Calculated properties

Within harmonic transition-state theory on rev-vdW-DF2, the reaction IrF6* → IrF5* + F* on Si-terminated IrSi(011) (axes b < a < c) precovered with 3.8 N(CH3)2 per nm² (1.57 nm² cell) (remark: this method missed its lab check on clean surfaces' barriers; the layer rearranges into a higher form than its reference, and a lower one may exist; any barrier to entering the layer is left out; may be too fast, as any rise to the separated fragments isn't counted) is found to have a log10 of the unblocked reaction probability per gas-surface encounter at 300 °C (no blocking by the layer) of 0.0.

A C atom (in CHO2; bonded to H and 2 O) of reacted HCOOH (split into CHO2 (on Y) and H (on O)) on fluorinated (111) face of bixbyite-structured Y₂O₃ carrying 3.1 bridging fluorine atoms per square nanometer (at a coverage of 0.52/nm²) was studied in HSE06 ΔSCF on r2SCAN+rVV10 geometries (remark: not checked against measurements; other products may be lower; less sure, as electrons probably drifted into a level that the hole pulls down), where its C 1s core-level binding energy shift ΔE_B referenced to C coordinated by H and 2 O in the free HCOOH molecule equals -2.08 eV.

Within PBEsol on r2SCAN geometries, Sc migration by the vacancy mechanism in Nb4N3 (I4/mmm) (on Nb's site, paired with a vacancy of Nb) (remark: not checked against measurements) is found to have a solute–vacancy binding enthalpy at 0 K (positive when the pair is bound) of 0.06 eV.

WCl₅ precursor or reactant on an unpassivated β-Ga₂O₃(010) surface (coverage 0.73 per nm², reacted: split into WCl4 (on Ga and O) and Cl (on Ga), 1 W-Cl bond opened) was studied in RPBE-D3//r2SCAN+rVV10 (remark: not checked against measurements; the surface is metastable, as it has a lower form; other products may be lower), where its reactive adsorption energy from the gas (negative if exothermic) equals -4.06 eV.

Within G0W0@ωB97X-D3(BJ)//ωB97X-D3(BJ), gaseous SiPh(OMe) (name: methoxo(phenyl)silicon) is found to have an E_B of occupied level 7 (numbered from the HOMO, degenerate levels grouped) of 12.6 eV, an E_B of occupied level 8 (numbered from the HOMO, degenerate levels grouped) of 13.8 eV, an E_B of occupied level 9 (numbered from the HOMO, degenerate levels grouped) of 14.5 eV, an E_B of occupied level 10 (numbered from the HOMO, degenerate levels grouped) of 15.0 eV, an E_B of occupied level 11 (numbered from the HOMO, degenerate levels grouped) of 15.6 eV and an E_B of occupied level 12 (numbered from the HOMO, degenerate levels grouped) of 16.9 eV.

A Ga atom (bonded to 5 O; 3.49 Å from the defect) at interstitial H (charge -1; as a hydroxyl; nearest metals Zn at 2.4 Å, Ga at 2.4 Å, Ga at 2.4 Å, Ga at 2.5 Å and Ga at 2.7 Å) in amorphous In-Ga-Zn-O (In:Ga:Zn = 1:4:1) was studied in LAK on r2SCAN geometries (remark: such values missed their lab check; a learned potential made the glass; metals trap two of the electrons, and in HSE06 such forms are almost never as stable as charge +1; includes a lasting rearrangement of the glass), where its ⁷¹Ga quadrupolar coupling constant C_Q equals -10.7 MHz.

a cluster of 2 Nb atoms on the clean rutile TiO₂(110) surface (lowest-energy structure found, unreacted with the surface) was studied in DFT (PBEsol) (remark: the same calculation in r2SCAN+rVV10 missed its lab check; rests on an intact structure that is metastable against reacting with the surface; its magnetic state differs between methods; depends on the slab's thickness), where its energy per atom relative to the bulk metal equals 1.75 eV.

Within r2SCAN molecular dynamics, one impact of a neutral 50 eV Ar atom on clean Cu(111) (55° off normal, 0 K slab, initial line of flight 1.26 and 0.38 Å from two Cu atoms of the top layer, depth z positive into the slab from the outermost host atom) (remark: one trajectory, not a mean) is found to have an E_kin of the slab at 129.7 fs of 4.42 eV and an E_kin of the slab at 171.6 fs of 4.40 eV.

Within r2SCAN meta-GGA, the Zn-N pair (Zn_In–N_O) in bixbyite In₂O₃ (charge +4, C1 symmetry, local vibrational mode: the 2nd highest of 4 found about its light atoms, mainly a stretch of O-N) (remark: its lab check passed, but had no case like this; the defect has a further local mode, which wasn't calculated) is found to have a harmonic vibrational wavenumber of 1291 cm^-1, a harmonic wavenumber after ¹⁴N → ¹⁵N isotopic substitution at the defect N atom of 1264 cm^-1 and a ¹⁸O-labelled mode wavenumber in the harmonic approximation (label replacing one ¹⁶O at 1.25 Å from the N of the defect) of 1267 cm^-1.

Within HSE06+rVV10 on r2SCAN+rVV10 geometries, one In atom on free-standing intact monolayer h-BN under 4% biaxial tension (remark: the same calculation in r2SCAN+rVV10 missed its lab check) is found to have an E_b at the lowest-energy site, relative to the free atom (positive = bound) of 0.33 eV and a saddle-point energy for permeation relative to the free atom of 7.51 eV.

A C atom (in a molecule with no bond to the surface; bonded to N and 3 C; one of 2 alike) of intact adsorbed SiH2(NHtBu)2 on hydroxylated (0001) surface of α-Al₂O₃ with a bridging OH density of 15.3 nm⁻² (at a coverage of 0.73/nm²) was studied in r2SCAN ΔSCF on r2SCAN+rVV10 geometries (remark: not checked against measurements), where its core-level C 1s binding-energy shift (relative to C bonded to N and 3 C in gaseous SiH2(NHtBu)2) equals -0.77 eV, its initial-state part of the C 1s shift (relative to C bonded to N and 3 C in gaseous SiH2(NHtBu)2) equals -0.03 eV and its final-state (screening) part of the C 1s shift (relative to C bonded to N and 3 C in gaseous SiH2(NHtBu)2) equals -0.74 eV.

An added N atom (bonded to 1 Si at 1.70 Å, 2 Zn at 1.95 to 2.18 Å and 1 In at 2.15 Å; 0.2 Å into the amorphous InGaZnO4 from the interface) at an O vacancy with 2 N in place of 2 O beside it (charge +2; 1.1 Å into the amorphous InGaZnO4 from the interface) in a stack of amorphous SiO₂ on an amorphous InGaZnO₄ substrate was studied in HSE06 hybrid DFT (remark: one small model of the interface; includes a wider rearrangement of the stack; an unsure alignment), where its IAO partial charge on N in the ground state equals -1.35 e.

A neutral S atom on Ge's site in Cl/Ge(001)-(2×1) (surface supercell of 1.28 nm²) was studied in rev-vdW-DF2//r2SCAN+rVV10 (remark: r2SCAN+rVV10 missed its lab check; the dopant has lost some of that site's bonds), where its segregation energy to the 4th atomic layer from the 9th, between the dimer rows (negative = energetically favored) equals -0.19 eV.

The F-Sc pair (Fᵢ–Sc_Ga) in GaN (charge 0, spin 1/2, about Cs symmetry, nucleus: Ga with 4 N at 1.95 Å, 1.95 Å from the atom with the most spin, mean of 2 alike) was studied in PBEsol on HSE06 geometries (remark: this charge is never the stable one), where its e²qQ/h for ⁶⁹Ga equals 15.6 MHz and its spin-up minus spin-down electron count in the atom's Voronoi cell equals -0.005 electrons.

interstitial Mg in amorphous Pd₈₀Si₂₀ (relaxed from the largest voids, site-averaged) was studied in PBEsol on r2SCAN geometries (remark: not checked against measurements; a learned potential made the glass), where its dissolution energy relative to bulk Mg equals -0.92 eV.

Within HSE06 on r2SCAN geometries, bulk InAs (F-43m) in which 3.12% of the indium sites are occupied by mercury (impurity density 5.6×10²⁰ cm⁻³) (without spin-orbit coupling, r2SCAN+rVV10 cell size and shape kept as before doping, periodically spaced neutral dopants) (remark: not checked against measurements) is found to have a free-hole-to-acceptor ratio p/N_A of 1 and a calculated forbidden energy gap of the dopant-free host of 0.381 eV.

C on O's site next to W on Hf's site in HfZrO4 (Pc) (an ordered alloy, in its lowest form at each charge) was studied in HSE06 hybrid DFT (remark: not checked against measurements), where its formation enthalpy change ΔH_f of the defect (q = -2, E_F = E_VBM) at -1.5% hydrostatic volumetric strain equals 146 meV, its formation enthalpy change ΔH_f of the defect (q = -2, E_F = E_VBM) at +1.5% hydrostatic volumetric strain equals -135 meV, its formation energy at -2% (001) biaxial strain relative to the unstrained crystal, charge state -2, Fermi level at the valence band maximum equals 168 meV, its formation energy at +2% (001) biaxial strain relative to the unstrained crystal, charge state -2, Fermi level at the valence band maximum equals -234 meV, its change in defect formation energy at -1% strain under uniaxial stress along [100], charge state -2, Fermi level at the VBM equals 3 meV and its change in defect formation energy at +1% strain under uniaxial stress along [100], charge state -2, Fermi level at the VBM equals -11 meV.

the reaction Sc(Me-amd)3* → Sc(CH3NC(CH3)NCH2)(Me-amd)2* + H* on Al/Sc-terminated Al3Sc(111) precovered with 10.3 Sc per nm² (2.03 nm² cell, Me-amd: N,N'-dimethylacetamidinate) was studied in rev-vdW-DF2 (remark: this method missed its lab check on clean surfaces' barriers; the surface itself rearranges; the barrier may be too high, as the path starts above the reactants' lowest state), where its E_TS − E_IS, with the adsorbed reactant as initial state equals 0.61 eV.

Within r2SCAN meta-GGA, an O atom (bonded to 1 In and 2 Ga; 3.93 Å from the defect) at interstitial H (charge -1; as a hydroxyl; nearest metals Ga at 2.4 Å, In at 2.6 Å, Ga at 2.7 Å, Ga at 2.8 Å and Ga at 3.1 Å) in amorphous In-Ga oxide (In:Ga = 1:2) (remark: such values missed their lab check; a learned potential made the glass; metals trap two of the electrons, and in HSE06 such forms are almost never as stable as charge +1; includes a lasting rearrangement of the glass) is found to have a C_Q(¹⁷O) of 3.01 MHz and an asymmetry η_Q of the quadrupole coupling tensor of 0.78.

the dissociation of adsorbed SiHF₂ into adsorbed SiF₂ and H on Mo/Si-terminated tetragonal MoSi₂(110) was studied in rev-vdW-DF2 (remark: this method missed its lab check; the saddle has no imaginary mode on a rigid slab; the saddle is mainly another motion than the bond's breaking), where its E_TS − E_IS, with the adsorbed reactant as initial state equals 0.23 eV.

Within r2SCAN+rVV10, the band of the C-H stretch of CH3 bonded to N (the highest in wavenumber of 6 such; one mode per cell) at the reacting site after the step Hf(NMe2)4 → Hf(NMe2)3* + NMe2* on bare AlN(101̄0) (simulation cell of 0.9 nm²) (remark: the product may have lower forms) is found to have an avg. bond length (stretching bonds) of 1.082 Å and a k_∥ (Cartesian, interatomic, along the bond) of 32.0 eV/Å².

the formation of SiH₃SiH₂SiH₂* and HBr* from Si₃H₈* and Br* on the silicon-terminated HfSi(210) surface (indexed with b < c < a) was studied in rev-vdW-DF2 (remark: this method missed its lab check; an adsorbate has partly split; close to its periodic image, so may depend on the cell's size; a much lower path may exist; the path's real top is probably higher; only an estimate, as no saddle converged), where its E_act vs. separately adsorbed reactants equals 2.67 eV.

Within r2SCAN meta-GGA, cleavage fracture on (0001) planes in CrSi₂ (No. 180) (C40, Cr–Si/Cr–Si cleavage, interplanar distance 2.10 Å at the cut) is found to have a largest site magnetic moment with the two halves pulled rigidly apart by 0.8 Å of 0.72 μ_B, a largest site magnetic moment with the two halves pulled rigidly apart by 1.05 Å of 1.33 μ_B, a largest site magnetic moment with the two halves pulled rigidly apart by 1.4 Å of 1.89 μ_B, a largest site magnetic moment with the two halves pulled rigidly apart by 1.9 Å of 1.97 μ_B, a largest site magnetic moment with the two halves pulled rigidly apart by 2.6 Å of 2.01 μ_B and a largest site magnetic moment with the two halves pulled rigidly apart by 3.6 Å of 2.02 μ_B.

Within rev-vdW-DF2 on r2SCAN+rVV10 geometries, the reaction As-Se + HF → As-F + H-Se of one molecule with one As-Se bond in amorphous As₂Se₃ network (for the bond with the lowest-lying transition state identified) (remark: barely checked against measurements; a learned potential made the glass; probably about 0.2 eV too low, to judge by coupled cluster on molecules) is found to have a barrier height from the molecule's lowest-energy configuration adjacent to the bond of 0.69 eV.